## Pt$_{2}$Ge$_{3}$ (Pnma, #62), temperature: 1200
PET-MAD corrected by r²SCAN, by heating in classical dynamics results
temperature of its mean structure's first change of symmetry in dynamics under a potential corrected by DFT: 112 K